[RPBE//r²SCAN+rVV10] (101) face of α-cristobalite (SiO2) bearing 4.9 single silanols (≡Si–OH) per square nanometre, reaction O-H* + SiMe2Cl2 → O-SiMe2Cl* + HCl (first ligand exchange), A_cell = 1.63 nm² (remark: r2SCAN+rVV10 missed its lab check on barriers): E(TS) − E(adsorbed reactants) = 1.12 eV, ΔE_TS (vs. separated reactants) = 1.26 eV, reverse activation energy relative to the adsorbed products = 0.98 eV, effective barrier with desorption included (largest climb from any state to a later one along the reaction path) = 1.26 eV
[DFT-r2SCAN] beta-Si3N4, C-Al pair (C_Si–Al_Si), most favourable atomic arrangement for each defect charge (remark: the pair may not be bound; not checked against measurements): relaxation volume at charge -2, Fermi level at the top of the valence band = 1.5 Å3, relaxation volume at charge -2, Fermi level at the bottom of the conduction band = -3.1 Å3
[LAK on r²SCAN+rVV10 geometries] 2H-MoS2 (P63/mmc) with O on 6.25% of the S sites (2.3×10²¹ cm⁻³), bulk layered crystal, periodic array of neutral dopants, at the undoped r2SCAN+rVV10 lattice, no spin-orbit coupling (remark: the same calculation in HSE06 missed its lab check; other states lie between the host-like edges): calculated doped-minus-undoped band gap difference using the host-like band edges = 0.000 eV
[LAK on r²SCAN geometries] MgZnO2 (Pmc2₁) with 3.12% Si on the Mg site, 6.6×10²⁰ Si atoms/cm³, neutral dopants arranged periodically in an ordered alloy, fixed undoped r2SCAN cell, without spin-orbit interaction (remark: not checked against measurements): host-core-aligned shift of the valence band maximum (VBM) with doping = -0.002 eV, band-unfolding weight of the VBM state = 89 %, fraction of the valence band edge state on silicon = 0.0 %, host-core-aligned shift of the conduction band minimum (CBM) with doping = -0.105 eV, CBM spectral weight = 97 %, percentage contribution of silicon to the conduction band minimum (CBM) = 0.8 %
[transition-state theory with Eckart tunneling on r²SCAN-D4//ωB97X-D3(BJ)] gas-phase formation of SiH2(OCH3)2 and CH3OH from SiH(OCH3)3 and H2 by protonolysis (remark: the same calculation in ωB97M-V missed its lab check on rates): log10 k at 100 °C (high-pressure limit, k in cm³ molecule⁻¹ s⁻¹) = -41.8, log10 k at 200 °C (high-pressure limit, k in cm³ molecule⁻¹ s⁻¹) = -35.6, log10 k at 300 °C (high-pressure limit, k in cm³ molecule⁻¹ s⁻¹) = -31.6, log10 k at 400 °C (high-pressure limit, k in cm³ molecule⁻¹ s⁻¹) = -28.7
[DFT-HSE06] WO3 in P21/c, Sr on W's site, with the pure elements as reservoirs (remark: a hybrid suits this metal reservoir poorly; not checked against measurements): formation energy in the -4 charge state with the Fermi level at the valence band maximum = 13.46 eV
[DFT-HSE06] ZrSiO4 in I41/amd, La on Zr's site next to interstitial H, in its lowest form at each charge (remark: the supercell may bias an open shell's anisotropy; not checked against measurements): algebraically smallest eigenvalue of P_ij, the elastic dipole tensor, in the +2 charge state with E_F at the valence-band edge (positive if the crystal expands) = 23.1 eV, middle eigenvalue of the elastic dipole tensor, charge state +2, E_F at the valence band maximum (positive for lattice expansion) = 27.3 eV, largest principal value of the elastic dipole tensor in charge state +2 with the Fermi level at the VBM (positive for lattice expansion) = 38.4 eV
[r²SCAN+rVV10] 4H polytype SiC(11-20), adsorbed S coverage 3.7 nm⁻² on the initially clean surface, 1.07 nm² slab cell: mean QTAIM (Bader) atomic charge in the starting surface, surface Si subsequently bonded to 1 added S = 2.75 e, avg. Bader partial charge, surface Si carrying 1 added S, after modification = 2.65 e, ⟨d(Si–C)⟩ of the intact back bonds before modification for surface Si bonded to 1 of the added S atoms = 1.794 Å, average length of the unbroken Si–C back bonds after surface modification, for surface Si atoms with 1 added S attached = 1.888 Å
[G0W0@ωB97X-D3(BJ)//ωB97X-D3(BJ)] gaseous Os(OH)3, name: trihydroxoosmium (remark: not checked against measurements): BE of occupied level 1 (levels counted from the highest, degeneracies grouped) = 7.9 eV, BE of occupied level 2 (levels counted from the highest, degeneracies grouped) = 8.0 eV, BE of occupied level 3 (levels counted from the highest, degeneracies grouped) = 8.4 eV, BE of occupied level 4 (levels counted from the highest, degeneracies grouped) = 8.5 eV, BE of occupied level 5 (levels counted from the highest, degeneracies grouped) = 9.0 eV, BE of occupied level 6 (levels counted from the highest, degeneracies grouped) = 12.0 eV
[r²SCAN molecular dynamics] HfO2, recoil event initiated on the hafnium sublattice, baddeleyite-type monoclinic phase, a < b < c, β = 99°, 7 O neighbours, 192 atoms at 0 K, PKA launched ≈3° from [-100], at 46° to the closest bond vector, impact parameter 0.9 Å to the O atom 3.4 Å along the path, one run with a 46.9 eV PKA: PE at 9.21 fs, referenced to the perfect lattice = 4.21 eV, PE at 12.42 fs, referenced to the perfect lattice = 6.42 eV, PE at 19.13 fs, referenced to the perfect lattice = 9.11 eV, PE at 28.17 fs, referenced to the perfect lattice = 13.67 eV, PE at 40.76 fs, referenced to the perfect lattice = 14.96 eV, PE at 61.93 fs, referenced to the perfect lattice = 24.41 eV
[HSE06 ΔSCF on r²SCAN+rVV10 geometries] hydroxylated m-ZrO2(-111) slab with 4.5 bridge-bonded OH per nm² of surface, Cl atom (in Cl3Ti; bonded to Ti, and to Zr of the surface; Cl-Ti 2.38 Å, Cl-surface Zr 2.76 Å) of the adsorbed product of the step O-H* + TiCl4 → O-TiCl3* + HCl, adsorbed at an areal density of 0.75/nm² (remark: its lab check passed, but had no case like this; the product may have lower forms): Cl 2p3/2 binding energy (referenced to the vacuum level of the adsorbate-free surface, calibrated to one measured line) = 203.41 eV
[PBE0-D3(BJ)//ωB97X-D3(BJ)] complex formed between Hf(CH3O)4 and OH prior to the gas-phase abstraction yielding Hf(CH3O)3(HCHO) and H2O, total electron spin 1/2 (remark: not checked against measurements): enthalpy minus the summed enthalpies of the isolated reactants, all at 298 K = -92.2 kJ/mol